Calculated properties

With DFT (PBEsol), we obtain for ordered In0.5Ga0.5AlSe3 (space group Pm, No. 6) a mean electron effective mass of 0.20 m_e. Calculations on potassium bismuth tin oxide (KBiSn2O6) (space group Amm2, No. 38) (+1% uniaxial strain along [010]) with DFT (PBE) yield a mean electron effective mass of 0.31 m_e. Calculations on NaLaZr2O6 (space group Pmma) (Pmma order with 67% unlike pairs) with WC (remark: doubtful) yield a mean electron effective mass of 0.71 m_e. With DFT (PBE), we obtain for ordered Ga0.5In1.5O3 (space group Cm, No. 8) a mean electron effective mass of 0.17 m_e.